Computed values

optB86b-vdW run on Al1 La3 O1 (space group Pm-3m) finished: mean density of states in a window of roughly ±0.4 eV centred on EF = 0.723 states/eV per atom